Calculated properties

amorphous Al2O3 between TaN(001) electrodes with 4.8 more O per nm², Ta atom (bonded to 5 N at 2.22 to 2.28 Å; 1.8 Å from the defect's centre; 4.4 Å into the electrode from the electrode's outer plane) at an N vacancy (4.4 Å into the electrode from the electrode's outer plane) in a stack
functional: LAK ΔSCF on r²SCAN geometries
remark: atoms' shifts narrowly missed their lab check; one small model of the interface; the stack has a lower, rebuilt form
Ta 4f chemical shift relative to the same atom in the absence of the defect: -0.71 eV